amorphous SiO2 with 4.1 OH per nm², reaction O-H* + Ru(EtCp)(dmpd) → O-Ru(EtCp)* + Hdmpd (Ru(EtCp)(dmpd) = (2,4-dimethylpentadienyl)(ethylcyclopentadienyl)ruthenium), 1.45 nm² cell, gas at 10 Pa by transition-state theory on r2SCAN+rVV10 (remark: not checked against measurements; one patch of a glass that a learned potential made; the slab has a lower form) → Arrhenius desorption energy E_des of the gaseous product, T = 250 °C 1.76 eV, log₁₀ of the Arrhenius prefactor for desorption of the gaseous reaction product, in s⁻¹, at 250 °C 19.6, log10 k in s⁻¹ for the product desorption step at 250 °C 2.7
amorphous Ta2O5 with 4.7 OH per nm², reaction C2H3O2* + H2O → AcOH + OH* at a full inhibitor layer of acetic acid (bound by AcOH + OH* → C2H3O2* + H2O; 3.9 per nm²), 1.27 nm² cell, gas at 10 Pa by transition-state theory on rev-vdW-DF2//r2SCAN+rVV10 (remark: r2SCAN+rVV10 missed its lab check on layers' densities and losses; one patch of a glass that a learned potential made; the reference surface relaxed to a lower form; the slab has a lower form) → Arrhenius desorption energy E_des of the gaseous product, T = 250 °C 1.29 eV, log10 k in s⁻¹ for the product desorption step at 250 °C 5.5, log10 of the reaction probability per impingement at T = 250 °C -4.2